{"formula": "α-cristobalite SiO2(101) with 4.9 Q3 silanols (single Si-OH) per nm²", "case": "reaction O-Co(C5H5)* + iPrOH → O-Co(OiPr)* + CpH (co-reactant's ligand exchange; following O-H* + CoCp2 → O-Co(C5H5)* + CpH; the grafted Co is bonded to one O and one OH of the surface), 1.63 nm² simulation cell", "xc": "transition-state theory on HSE06-D3(BJ)//r²SCAN+rVV10", "remark": "r2SCAN+rVV10 missed its lab check on barriers; a second program differs on some of this step's energies; the products lie above the transition state; the reference surface isn't in its lowest form; the reference surface relaxed to a lower form", "log10 of the rate constant of crossing the barrier in s⁻¹ (from the adsorbed state, 100 °C)": -1.0, "log10 of the rate constant of crossing the barrier in s⁻¹ (from the adsorbed state, 200 °C)": 1.7, "log10 of the rate constant of crossing the barrier in s⁻¹ (from the adsorbed state, 300 °C)": 3.5, "log10 of the rate constant of crossing the barrier in s⁻¹ (from the adsorbed state, 400 °C)": 4.8}